First-principles data

Compound	Space group	System	Theory	Remark	Result
Fe3Co2Pd	Cmmm	-	DFT (PBEsol)	-	density of states within about 0.2 eV of the Fermi level 1.031 states/eV per atom; spin polarisation near the Fermi level -73.42 %; largest spin moment on one atom 2.893 μB
cubic Laves phase LaMg2	-	-	AM05	-	density of states within about 0.2 eV of the Fermi level 0.940 states/eV per atom
ordered Rb0.5Li0.5F	C2/c, #15	uniaxial strain ε = -1% along [100]	DFT (PBEsol)	-	longest distance from Li to its first shell of neighbours 1.881 Å; mean transverse strain 0.280 %
Co3Ni2Pt2	I4/mmm, #139	-	DFT (PBEsol)	-	density of states within about 0.2 eV of the Fermi level 1.303 states/eV per atom; spin polarisation near the Fermi level -70.20 %; largest spin moment on one atom 1.781 μB
Co2Fe3V3	P-4m2, #115	-	DFT-LDA	-	density of states within about 0.2 eV of the Fermi level 1.181 states/eV per atom; spin polarisation near the Fermi level -10.53 %; largest spin moment on one atom 2.070 μB
CrO	P42/mmc	+0.8% biaxial strain in the (001) plane	SCAN	-	volume 11.6 Å³/atom
AlCu3In2O6	C2/m, #12	+2% strain along the [100] axis, no transverse cell relaxation	optB88-vdW	doubtful	hole mass (harmonic mean over directions) 3.810 m_e
MnPS3	C2/m, #12	uniaxial strain ε = -3% along [100]	DFT-LDA	-	net moment 0.00 μB/atom